Relaxed structures from a DFT study of adsorbed atomic N on the (111) surface of Co (Fm-3m); unreconstructed, with the B step (close-packed, with a triangular microfacet), on the vicinal (332) surface with terraces 11.3 Å wide, one N per 7.3 Å of step

They can include metastable forms, forms that only their symmetry keeps from distorting, and reference structures, such as a clean host or a free molecule. Many lattices were held, and may come from another functional.

A slab (81 Co and 1 N atoms, net moment 132.7 μB), relaxed in PBEsol with the first 39 atoms held:
82
Lattice="7.3446 0 0 0 11.4832 0 0 0 23.6" pbc="T T F"
Co 1.224 7.307 5.502
Co 3.672 7.307 5.502
Co 6.121 7.307 5.502
Co 0 9.395 5.871
Co 2.448 9.395 5.871
Co 4.896 9.395 5.871
Co 1.224 0 6.24
Co 3.672 0 6.24
Co 6.121 0 6.24
Co 0 2.088 6.609
Co 2.448 2.088 6.609
Co 4.896 2.088 6.609
Co 1.224 4.176 6.978
Co 3.672 4.176 6.978
Co 6.121 4.176 6.978
Co 0 6.264 7.347
Co 2.448 6.264 7.347
Co 4.896 6.264 7.347
Co 1.224 8.351 7.716
Co 3.672 8.351 7.716
Co 6.121 8.351 7.716
Co 0 10.439 8.086
Co 2.448 10.439 8.086
Co 4.896 10.439 8.086
Co 1.224 1.044 8.455
Co 3.672 1.044 8.455
Co 6.121 1.044 8.455
Co 0 3.132 8.824
Co 2.448 3.132 8.824
Co 4.896 3.132 8.824
Co 1.224 5.22 9.193
Co 3.672 5.22 9.193
Co 6.121 5.22 9.193
Co 0 7.307 9.562
Co 2.448 7.307 9.562
Co 4.896 7.307 9.562
Co 1.224 9.395 9.931
Co 3.672 9.395 9.931
Co 6.121 9.395 9.931
Co 0 -0.001 10.308
Co 2.444 -0.001 10.302
Co 4.9 -0.001 10.302
Co 1.222 2.091 10.671
Co 3.672 2.085 10.68
Co 6.123 2.091 10.671
Co 0 4.199 11.056
Co 2.449 4.198 11.055
Co 4.896 4.198 11.055
Co 1.225 6.281 11.432
Co 3.672 6.278 11.428
Co 6.12 6.281 11.432
Co 0 8.353 11.793
Co 2.449 8.36 11.797
Co 4.896 8.36 11.797
Co 3.672 10.445 12.144
Co 1.228 10.436 12.177
Co 6.116 10.436 12.177
Co 0 1.042 12.541
Co 2.452 1.044 12.518
Co 4.893 1.044 12.518
Co 1.227 3.142 12.884
Co 3.672 3.137 12.895
Co 6.118 3.142 12.884
Co 2.45 5.245 13.301
Co 4.895 5.245 13.301
Co 0 5.252 13.305
Co 1.229 7.321 13.598
Co 3.672 7.313 13.595
Co 6.116 7.321 13.598
Co 2.472 9.393 13.937
Co 4.872 9.393 13.937
Co 0 9.351 14.044
Co 3.672 11.481 14.305
Co 1.248 0 14.416
Co 6.097 0 14.416
Co 0 2.115 14.669
Co 2.451 2.074 14.669
Co 4.894 2.074 14.669
Co 1.229 4.12 14.995
Co 3.672 4.117 14.998
Co 6.116 4.12 14.995
N 0 10.599 15.272

A slab (81 Co and 1 N atoms, net moment 132.5 μB), relaxed in PBEsol with the first 39 atoms held:
82
Lattice="7.3446 0 0 0 11.4832 0 0 0 23.6" pbc="T T F"
Co 1.224 7.307 5.502
Co 3.672 7.307 5.502
Co 6.121 7.307 5.502
Co 0 9.395 5.871
Co 2.448 9.395 5.871
Co 4.896 9.395 5.871
Co 1.224 0 6.24
Co 3.672 0 6.24
Co 6.121 0 6.24
Co 0 2.088 6.609
Co 2.448 2.088 6.609
Co 4.896 2.088 6.609
Co 1.224 4.176 6.978
Co 3.672 4.176 6.978
Co 6.121 4.176 6.978
Co 0 6.264 7.347
Co 2.448 6.264 7.347
Co 4.896 6.264 7.347
Co 1.224 8.351 7.716
Co 3.672 8.351 7.716
Co 6.121 8.351 7.716
Co 0 10.439 8.086
Co 2.448 10.439 8.086
Co 4.896 10.439 8.086
Co 1.224 1.044 8.455
Co 3.672 1.044 8.455
Co 6.121 1.044 8.455
Co 0 3.132 8.824
Co 2.448 3.132 8.824
Co 4.896 3.132 8.824
Co 1.224 5.22 9.193
Co 3.672 5.22 9.193
Co 6.121 5.22 9.193
Co 0 7.307 9.562
Co 2.448 7.307 9.562
Co 4.896 7.307 9.562
Co 1.224 9.395 9.931
Co 3.672 9.395 9.931
Co 6.121 9.395 9.931
Co 0.001 0.005 10.306
Co 2.447 0.005 10.306
Co 4.896 0 10.3
Co 1.224 2.096 10.672
Co 3.673 2.09 10.674
Co 6.12 2.09 10.674
Co 0.001 4.192 11.052
Co 2.447 4.192 11.052
Co 4.896 4.192 11.056
Co 1.224 6.282 11.431
Co 3.67 6.281 11.418
Co 6.122 6.281 11.418
Co 0.001 8.353 11.813
Co 2.447 8.353 11.813
Co 4.896 8.353 11.81
Co 1.224 10.436 12.166
Co 3.673 10.438 12.164
Co 6.12 10.438 12.164
Co 0.005 1.039 12.542
Co 2.444 1.039 12.542
Co 4.896 1.04 12.528
Co 1.224 3.143 12.882
Co 3.665 3.13 12.898
Co 6.127 3.13 12.898
Co 2.451 5.248 13.271
Co 4.896 5.25 13.287
Co 7.342 5.248 13.271
Co 1.224 7.31 13.624
Co 3.673 7.313 13.609
Co 6.12 7.313 13.609
Co 2.454 9.397 13.955
Co 4.896 9.397 13.956
Co 7.339 9.397 13.955
Co 1.224 11.44 14.31
Co 3.676 11.478 14.315
Co 6.117 11.478 14.315
Co 2.494 2.049 14.745
Co 7.299 2.049 14.745
Co 4.896 2.085 14.679
Co 1.224 4.237 15.025
Co 3.717 4.164 14.975
Co 6.076 4.164 14.975
N 1.224 2.671 15.772

A slab (81 Co and 1 N atoms, net moment 132.9 μB), relaxed in PBEsol with the first 39 atoms held:
82
Lattice="7.3446 0 0 0 11.4832 0 0 0 23.6" pbc="T T F"
Co 1.224 7.307 5.502
Co 3.672 7.307 5.502
Co 6.121 7.307 5.502
Co 0 9.395 5.871
Co 2.448 9.395 5.871
Co 4.896 9.395 5.871
Co 1.224 0 6.24
Co 3.672 0 6.24
Co 6.121 0 6.24
Co 0 2.088 6.609
Co 2.448 2.088 6.609
Co 4.896 2.088 6.609
Co 1.224 4.176 6.978
Co 3.672 4.176 6.978
Co 6.121 4.176 6.978
Co 0 6.264 7.347
Co 2.448 6.264 7.347
Co 4.896 6.264 7.347
Co 1.224 8.351 7.716
Co 3.672 8.351 7.716
Co 6.121 8.351 7.716
Co 0 10.439 8.086
Co 2.448 10.439 8.086
Co 4.896 10.439 8.086
Co 1.224 1.044 8.455
Co 3.672 1.044 8.455
Co 6.121 1.044 8.455
Co 0 3.132 8.824
Co 2.448 3.132 8.824
Co 4.896 3.132 8.824
Co 1.224 5.22 9.193
Co 3.672 5.22 9.193
Co 6.121 5.22 9.193
Co 0 7.307 9.562
Co 2.448 7.307 9.562
Co 4.896 7.307 9.562
Co 1.224 9.395 9.931
Co 3.672 9.395 9.931
Co 6.121 9.395 9.931
Co 0 0.009 10.309
Co 2.446 0.004 10.297
Co 4.899 0.004 10.297
Co 1.222 2.1 10.672
Co 3.672 2.096 10.666
Co 6.122 2.1 10.672
Co 0 4.202 11.067
Co 2.447 4.197 11.059
Co 4.898 4.197 11.059
Co 1.223 6.282 11.43
Co 3.672 6.284 11.428
Co 6.122 6.282 11.43
Co 0 8.356 11.812
Co 2.447 8.355 11.812
Co 4.897 8.355 11.812
Co 1.223 10.442 12.167
Co 3.672 10.437 12.16
Co 6.122 10.442 12.167
Co 0 1.039 12.539
Co 2.45 1.037 12.52
Co 4.895 1.037 12.52
Co 1.228 3.13 12.9
Co 3.672 3.141 12.876
Co 6.117 3.13 12.9
Co 0 5.247 13.299
Co 2.452 5.259 13.281
Co 4.893 5.259 13.281
Co 1.223 7.319 13.613
Co 3.672 7.324 13.614
Co 6.121 7.319 13.613
Co 0 9.411 13.957
Co 2.448 9.405 13.953
Co 4.897 9.405 13.953
Co 1.223 0.003 14.323
Co 6.121 0.003 14.323
Co 3.672 11.468 14.305
Co 2.468 2.057 14.661
Co 4.877 2.057 14.661
Co 0 2.054 14.812
Co 1.279 4.107 15.045
Co 3.672 4.123 14.97
Co 6.066 4.107 15.045
N 0 3.401 15.995

A slab (81 Co and 1 N atoms, net moment 132.1 μB), relaxed in PBEsol with the first 39 atoms held:
82
Lattice="7.3446 0 0 0 11.4832 0 0 0 23.6" pbc="T T F"
Co 1.224 7.307 5.502
Co 3.672 7.307 5.502
Co 6.121 7.307 5.502
Co 0 9.395 5.871
Co 2.448 9.395 5.871
Co 4.896 9.395 5.871
Co 1.224 0 6.24
Co 3.672 0 6.24
Co 6.121 0 6.24
Co 0 2.088 6.609
Co 2.448 2.088 6.609
Co 4.896 2.088 6.609
Co 1.224 4.176 6.978
Co 3.672 4.176 6.978
Co 6.121 4.176 6.978
Co 0 6.264 7.347
Co 2.448 6.264 7.347
Co 4.896 6.264 7.347
Co 1.224 8.351 7.716
Co 3.672 8.351 7.716
Co 6.121 8.351 7.716
Co 0 10.439 8.086
Co 2.448 10.439 8.086
Co 4.896 10.439 8.086
Co 1.224 1.044 8.455
Co 3.672 1.044 8.455
Co 6.121 1.044 8.455
Co 0 3.132 8.824
Co 2.448 3.132 8.824
Co 4.896 3.132 8.824
Co 1.224 5.22 9.193
Co 3.672 5.22 9.193
Co 6.121 5.22 9.193
Co 0 7.307 9.562
Co 2.448 7.307 9.562
Co 4.896 7.307 9.562
Co 1.224 9.395 9.931
Co 3.672 9.395 9.931
Co 6.121 9.395 9.931
Co 0 0.009 10.297
Co 2.448 0.009 10.297
Co 4.896 0.008 10.295
Co 1.224 2.102 10.67
Co 3.671 2.105 10.67
Co 6.122 2.105 10.67
Co 0.004 4.208 11.068
Co 2.445 4.208 11.068
Co 4.896 4.207 11.06
Co 1.224 6.303 11.401
Co 3.673 6.288 11.432
Co 6.12 6.288 11.432
Co 0.003 8.359 11.813
Co 2.445 8.359 11.813
Co 4.896 8.37 11.8
Co 1.224 10.446 12.161
Co 3.671 10.446 12.158
Co 6.122 10.446 12.158
Co 0 1.042 12.526
Co 2.449 1.042 12.526
Co 4.896 1.038 12.523
Co 1.224 3.104 12.901
Co 3.672 3.14 12.899
Co 6.121 3.14 12.899
Co 2.49 5.252 13.293
Co 4.896 5.251 13.318
Co 7.303 5.252 13.293
Co 3.7 7.364 13.594
Co 6.093 7.364 13.594
Co 1.224 7.38 13.697
Co 4.896 9.436 13.95
Co 2.45 9.428 13.954
Co 7.343 9.428 13.954
Co 1.224 0.012 14.319
Co 3.672 0.01 14.32
Co 6.12 0.01 14.32
N 1.224 5.795 14.498
Co 0.002 2.07 14.688
Co 2.446 2.07 14.688
Co 4.896 2.066 14.68
Co 3.708 4.072 15.025
Co 6.085 4.072 15.025
Co 1.224 4.098 15.06

A slab (81 Co and 1 N atoms, net moment 132.4 μB), relaxed in PBEsol with the first 39 atoms held:
82
Lattice="7.3446 0 0 0 11.4832 0 0 0 23.6" pbc="T T F"
Co 1.224 7.307 5.502
Co 3.672 7.307 5.502
Co 6.121 7.307 5.502
Co 0 9.395 5.871
Co 2.448 9.395 5.871
Co 4.896 9.395 5.871
Co 1.224 0 6.24
Co 3.672 0 6.24
Co 6.121 0 6.24
Co 0 2.088 6.609
Co 2.448 2.088 6.609
Co 4.896 2.088 6.609
Co 1.224 4.176 6.978
Co 3.672 4.176 6.978
Co 6.121 4.176 6.978
Co 0 6.264 7.347
Co 2.448 6.264 7.347
Co 4.896 6.264 7.347
Co 1.224 8.351 7.716
Co 3.672 8.351 7.716
Co 6.121 8.351 7.716
Co 0 10.439 8.086
Co 2.448 10.439 8.086
Co 4.896 10.439 8.086
Co 1.224 1.044 8.455
Co 3.672 1.044 8.455
Co 6.121 1.044 8.455
Co 0 3.132 8.824
Co 2.448 3.132 8.824
Co 4.896 3.132 8.824
Co 1.224 5.22 9.193
Co 3.672 5.22 9.193
Co 6.121 5.22 9.193
Co 0 7.307 9.562
Co 2.448 7.307 9.562
Co 4.896 7.307 9.562
Co 1.224 9.395 9.931
Co 3.672 9.395 9.931
Co 6.121 9.395 9.931
Co 0.002 11.481 10.299
Co 2.446 11.481 10.299
Co 4.896 11.48 10.306
Co 1.224 2.094 10.67
Co 3.67 2.088 10.667
Co 6.123 2.088 10.667
Co -0.001 4.197 11.049
Co 2.449 4.197 11.049
Co 4.896 4.193 11.05
Co 1.224 6.278 11.426
Co 3.674 6.283 11.422
Co 6.119 6.283 11.422
Co 0.002 8.358 11.813
Co 2.446 8.358 11.813
Co 4.896 8.362 11.798
Co 1.224 10.443 12.142
Co 3.667 10.438 12.168
Co 6.126 10.438 12.168
Co 0.003 1.033 12.531
Co 2.445 1.033 12.531
Co 4.896 1.04 12.526
Co 1.224 3.135 12.884
Co 3.671 3.133 12.884
Co 6.122 3.133 12.884
Co 2.452 5.239 13.293
Co 4.896 5.233 13.29
Co 7.341 5.239 13.293
Co 1.224 7.267 13.587
Co 3.68 7.312 13.595
Co 6.113 7.312 13.595
Co 4.896 9.407 13.944
Co 2.498 9.362 14.009
Co 7.295 9.362 14.009
Co 3.705 0.027 14.317
Co 6.088 0.027 14.317
Co 1.224 0.047 14.389
Co 2.454 2.088 14.671
Co 4.896 2.105 14.673
Co 7.338 2.088 14.671
Co 1.224 4.118 14.989
Co 3.671 4.129 14.996
Co 6.122 4.129 14.996
N 1.224 9.921 15.056
